Simulation summary

MS2 run on PtNi3Si4 in R3, #146 finished: DOS within ~0.2 eV of EF = 0.358 states/eV per atom
DFT (PBE) run on SmZnSi in P4/nmm, #129, -3% [100] uniaxial strain finished: DOS within ~0.2 eV of EF = 2.447 states/eV per atom, spin polarization near the Fermi level = 95.65 %, largest local spin magnetic moment μ_spin = 5.489 Bohr magnetons, E_strain = 5.436 meV atom⁻¹, uniaxial stress σ (positive in tension) = -2.785 GPa